Simulation summary

[r²SCAN] LaPd2Al4Si (P4/nmm): number of electrons in occupied 3p states per Al atom = 2.0, barycentre of the filled part of the Al 3p band referenced to the Fermi energy = -3.42 eV, number of electrons in occupied 3p states per Si atom = 3.0, barycentre of the filled part of the Si 3p band referenced to the Fermi energy = -2.99 eV
[r²SCAN] BaRh2Sn (No. 194): number of electrons in occupied 5p states per Sn atom = 2.9, barycentre of the filled part of the Sn 5p band referenced to the Fermi energy = -2.88 eV
[r²SCAN] Rb2TlAsF6 (No. 146): number of electrons in occupied 4p states per Rb atom = 6.0, centroid of the occupied Rb 4p PDOS (E_VBM = 0) = -9.27 eV, number of electrons in occupied 6s states per Tl atom = 1.8, centroid of the occupied Tl 6s PDOS (E_VBM = 0) = -2.54 eV, number of electrons in occupied 6p states per Tl atom = 0.5, centroid of the occupied Tl 6p PDOS (E_VBM = 0) = -2.93 eV
[r²SCAN] La2YFe9 (R-3m): number of electrons in occupied 3d states per Fe atom = 6.7, barycentre of the filled part of the Fe 3d band referenced to the Fermi energy = -2.53 eV
[r2SCAN+rVV10] EuCl3·6H2O (No. 13): number of electrons in occupied 1s states per H atom = 0.4, centroid of the occupied H 1s PDOS (E_VBM = 0) = -6.22 eV, number of electrons in occupied 3p states per Cl atom = 5.5, centroid of the occupied Cl 3p PDOS (E_VBM = 0) = -0.59 eV
[r²SCAN] Rh2Zn13 (No. 2): number of electrons in occupied 4d states per Rh atom = 8.9, barycentre of the filled part of the Rh 4d band referenced to the Fermi energy = -2.54 eV, number of electrons in occupied 3d states per Zn atom = 10, barycentre of the filled part of the Zn 3d band referenced to the Fermi energy = -7.79 eV
[r2SCAN+rVV10] SrY4Te6 (No. 63): number of electrons in occupied 4d states per Y atom = 2.1, number of electrons in occupied 5s states per Te atom = 1.7, barycentre of the filled part of the Te 5s band referenced to the Fermi energy = -12.11 eV, number of electrons in occupied 5p states per Te atom = 4.7, barycentre of the filled part of the Te 5p band referenced to the Fermi energy = -3.72 eV
[r2SCAN+U] haradaite (SrVSi2O7): number of electrons in occupied 3d states per V atom = 3.0, centroid of the occupied V 3d PDOS (E_VBM = 0) = -3.24 eV, number of electrons in occupied 3p states per Si atom = 0.9, centroid of the occupied Si 3p PDOS (E_VBM = 0) = -6.25 eV, number of electrons in occupied 2p states per O atom = 5.1, centroid of the occupied O 2p PDOS (E_VBM = 0) = -4.21 eV
[r²SCAN] MgTaZn2 (No. 123): number of electrons in occupied 5d states per Ta atom = 4.6, barycentre of the filled part of the Ta 5d band referenced to the Fermi energy = -2.25 eV, number of electrons in occupied 3d states per Zn atom = 9.9, barycentre of the filled part of the Zn 3d band referenced to the Fermi energy = -7.73 eV
[r²SCAN] Pt2AlO6 (No. 58): number of electrons in occupied 5d states per Pt atom = 7.5, barycentre of the filled part of the Pt 5d band referenced to the Fermi energy = -4.38 eV, number of electrons in occupied 3p states per Al atom = 0.6, barycentre of the filled part of the Al 3p band referenced to the Fermi energy = -5.37 eV, number of electrons in occupied 2p states per O atom = 4.9, barycentre of the filled part of the O 2p band referenced to the Fermi energy = -4.14 eV
[r2SCAN+U] Na3VSiO4(BO3) (No. 11): number of electrons in occupied 2p states per O atom = 5.1, centroid of the occupied O 2p PDOS (E_VBM = 0) = -3.46 eV
[r²SCAN] Sc5Ru6Sb (No. 71): number of electrons in occupied 3d states per Sc atom = 1.8, barycentre of the filled part of the Sc 3d band referenced to the Fermi energy = -1.90 eV, number of electrons in occupied 4d states per Ru atom = 7.6, barycentre of the filled part of the Ru 4d band referenced to the Fermi energy = -1.77 eV, number of electrons in occupied 5s states per Sb atom = 1.4, barycentre of the filled part of the Sb 5s band referenced to the Fermi energy = -10.66 eV